Within SevenNet-l3i5 (machine-learned potential), Na₄WO₅ [I4] is found to have an elastic constant C44 of 33.34 GPa, a Poisson's ratio (Hill average) of 0.262, a longitudinal speed of sound in a polycrystal of 4.047 km/s, a transverse speed of sound in a polycrystal of 2.297 km/s and an elastic Debye temperature of 320.3 K. B2Al5As4Sb3 [R3m] was studied in PET-OMat-S (machine-learned potential), where its elastic constant C44 equals 34.83 GPa, its Poisson's ratio (Hill average) equals 0.269, its Vickers hardness (empirical estimate) equals 5.349 GPa, its longitudinal speed of sound in a polycrystal equals 5.174 km/s, its transverse speed of sound in a polycrystal equals 2.909 km/s and its elastic Debye temperature equals 337.5 K. Within DFT-r2SCAN, Ni₃AuC [Pm-3m] is found to have an elastic constant C44 of 57.54 GPa, a largest spin moment on one atom of 0.289 μB, a Poisson's ratio (Hill average) of 0.354, a longitudinal speed of sound in a polycrystal of 5.255 km/s, a transverse speed of sound in a polycrystal of 2.495 km/s and an elastic Debye temperature of 374.7 K. ZnHg₅S₂Te₄ [P3m1] was studied in DFT-PBEsol, where its elastic constant C44 equals 13.10 GPa, its Poisson's ratio (Hill average) equals 0.354, its longitudinal speed of sound in a polycrystal equals 2.986 km/s, its transverse speed of sound in a polycrystal equals 1.420 km/s and its elastic Debye temperature equals 152.6 K. Cu₈Ge [I4/mmm] was studied in PET-MAD-S 1.6 (machine-learned potential), where its elastic constant C44 equals 80.29 GPa, its Poisson's ratio (Hill average) equals 0.325, its longitudinal speed of sound in a polycrystal equals 4.639 km/s, its transverse speed of sound in a polycrystal equals 2.360 km/s and its elastic Debye temperature equals 345.2 K. Within MACE-MPA-0 (machine-learned potential), In3P2Sb [I4/mmm] is found to have an elastic constant C44 of 16.00 GPa, a Poisson's ratio (Hill average) of 0.308, a longitudinal speed of sound in a polycrystal of 3.983 km/s, a transverse speed of sound in a polycrystal of 2.099 km/s and an elastic Debye temperature of 243.1 K. Ta2CrGe3C6 [P3m1] was studied in MACE-MPA-0 (machine-learned potential), where its elastic constant C44 equals 48.43 GPa, its Poisson's ratio (Hill average) equals 0.321, its longitudinal speed of sound in a polycrystal equals 5.652 km/s, its transverse speed of sound in a polycrystal equals 2.900 km/s and its elastic Debye temperature equals 415.3 K. Within PET-OMAD-S (machine-learned potential), SrSc₄Ga₅ [P4/mmm] is found to have an elastic constant C44 of 59.00 GPa and a Poisson's ratio (Hill average) of 0.318. Within DFT-PBEsol, LiNbIrGa [F-43m] is found to have an elastic constant C44 of 131.3 GPa, a Poisson's ratio (Hill average) of 0.294, a longitudinal speed of sound in a polycrystal of 5.364 km/s, a transverse speed of sound in a polycrystal of 2.898 km/s and an elastic Debye temperature of 397.6 K. NaScAg₂Cl₆ [R3] was studied in SevenNet-l3i5 (machine-learned potential), where its elastic constant C44 equals 6.06 GPa, its Poisson's ratio (Hill average) equals 0.388, its longitudinal speed of sound in a polycrystal equals 3.245 km/s, its transverse speed of sound in a polycrystal equals 1.386 km/s and its elastic Debye temperature equals 159.4 K. Within DFT-PBEsol, In2Ga2PSb3 [P3m1] is found to have an elastic constant C44 of 20.45 GPa, a Poisson's ratio (Hill average) of 0.294, a Vickers hardness (empirical estimate) of 3.535 GPa, a longitudinal speed of sound in a polycrystal of 3.847 km/s, a transverse speed of sound in a polycrystal of 2.079 km/s and an elastic Debye temperature of 224.0 K. Ru₂NiCuAl₂ [P4mm] was studied in MACE-MPA-0 (machine-learned potential), where its elastic constant C44 equals 112.2 GPa, its Poisson's ratio (Hill average) equals 0.292, its longitudinal speed of sound in a polycrystal equals 6.116 km/s, its transverse speed of sound in a polycrystal equals 3.315 km/s and its elastic Debye temperature equals 469.5 K. Ca₂BiI [P4/mmm] was studied in PET-OMat-S (machine-learned potential), where its elastic constant C44 equals 12.60 GPa, its Poisson's ratio (Hill average) equals 0.255, its longitudinal speed of sound in a polycrystal equals 3.169 km/s, its transverse speed of sound in a polycrystal equals 1.817 km/s and its elastic Debye temperature equals 184.0 K. Co3Sb [Pm-3m] was studied in DFT-PBEsol, where its elastic constant C44 equals 145.7 GPa, its Poisson's ratio (Hill average) equals 0.270, its longitudinal speed of sound in a polycrystal equals 6.144 km/s, its transverse speed of sound in a polycrystal equals 3.446 km/s and its elastic Debye temperature equals 497.9 K. TaNb₆Co₆ [R-3m] was studied in SevenNet-l3i5 (machine-learned potential), where its elastic constant C44 equals 26.22 GPa, its Poisson's ratio (Hill average) equals 0.407, its longitudinal speed of sound in a polycrystal equals 5.304 km/s, its transverse speed of sound in a polycrystal equals 2.104 km/s and its elastic Debye temperature equals 291.2 K. Zr2SnSe6 [P-31m] was studied in optB88-vdW, where its elastic constant C44 equals 10.13 GPa and its Poisson's ratio (Hill average) equals 0.286. Within SevenNet-0 (machine-learned potential), IrRh4 [I4/m] is found to have an elastic constant C44 of 91.99 GPa, a Poisson's ratio (Hill average) of 0.385, a longitudinal speed of sound in a polycrystal of 4.924 km/s, a transverse speed of sound in a polycrystal of 2.126 km/s and an elastic Debye temperature of 294.7 K. Ba₂Ag₂ZnO₂S₂ [I4/mmm] was studied in SevenNet-0+D3(BJ) (machine-learned potential), where its elastic constant C44 equals 30.64 GPa, its Poisson's ratio (Hill average) equals 0.304, its longitudinal speed of sound in a polycrystal equals 4.068 km/s, its transverse speed of sound in a polycrystal equals 2.159 km/s and its elastic Debye temperature equals 271.1 K. Within PET-OMAD-S (machine-learned potential), Ga4Al2As3Bi3 [P3m1] is found to have an elastic constant C44 of 21.78 GPa, a Poisson's ratio (Hill average) of 0.298, a longitudinal speed of sound in a polycrystal of 3.637 km/s, a transverse speed of sound in a polycrystal of 1.951 km/s and an elastic Debye temperature of 216.1 K. CoIr5Si3 [I-4m2] was studied in PET-OMat-S (machine-learned potential), where its elastic constant C44 equals 20.53 GPa, its Poisson's ratio (Hill average) equals 0.410, its longitudinal speed of sound in a polycrystal equals 4.521 km/s, its transverse speed of sound in a polycrystal equals 1.769 km/s and its elastic Debye temperature equals 243.9 K. Within PET-OMat-S (machine-learned potential), Sc₄Ni₃In [R-3m] (lattice parameters set to Sc₄Pd₃In values) is found to have an elastic constant C44 of 20.97 GPa, a Poisson's ratio (Hill average) of 0.344, a longitudinal speed of sound in a polycrystal of 4.278 km/s, a transverse speed of sound in a polycrystal of 2.085 km/s and an elastic Debye temperature of 259.8 K. Mg₂GaBiO₆ [R3] was studied in MACE-MPA-0 (machine-learned potential), where its elastic constant C44 equals 63.94 GPa, its Poisson's ratio (Hill average) equals 0.302, its longitudinal speed of sound in a polycrystal equals 6.303 km/s, its transverse speed of sound in a polycrystal equals 3.358 km/s and its elastic Debye temperature equals 495.5 K. Zr6Mo [R-3] was studied in PET-OMat-S (machine-learned potential), where its elastic constant C44 equals 6.91 GPa, its Poisson's ratio (Hill average) equals 0.442, its longitudinal speed of sound in a polycrystal equals 3.835 km/s, its transverse speed of sound in a polycrystal equals 1.235 km/s and its elastic Debye temperature equals 149.6 K. NaHg₂GaO₄ [I-42m] was studied in MACE-MPA-0 (machine-learned potential), where its elastic constant C44 equals 31.57 GPa, its Poisson's ratio (Hill average) equals 0.379, its longitudinal speed of sound in a polycrystal equals 3.604 km/s, its transverse speed of sound in a polycrystal equals 1.591 km/s and its elastic Debye temperature equals 211.8 K.